Computed values

nitrided SiO2 on the polar faces of 4H-SiC, C dangling bond (backed by three Si, a C adatom over a second-layer C) (charge 0; spin moment 1 μB; 0.4 Å into the amorphous SiO2 from the interface at the Si face (0001) of 4H-SiC; nearest its centre are C at 0.0 Å, Si at 2.0 Å and Si at 2.0 Å) in a stack; PBEsol on HSE06 geometries (remark: atoms' shifts narrowly missed their lab check; one small model of the interface); initial-state C 1s XPS shift produced by the defect at a single atomic site 0.0 Å from its center: 0.26 eV; defect-induced ΔE_B(Si 2p) (initial state, averaged over 3 atoms 2.0 Å from the defect center): 0.02 eV; initial-state C 1s XPS shift produced by the defect at a single atomic site 2.2 Å from its center: 0.43 eV; initial-state O 1s XPS shift produced by the defect at a single atomic site 3.0 Å from its center: -0.08 eV; initial-state C 1s XPS shift produced by the defect at a single atomic site 3.4 Å from its center: 0.03 eV; defect-induced ΔE_B(C 1s) (initial state, averaged over 5 atoms 3.5 Å from the defect center): 0.01 eV